Calculations on BaCa2SeO6 (R-3) (+2% biaxial strain in the (0001) plane) with PBE0 yield a volume per atom of 15 Å³/atom.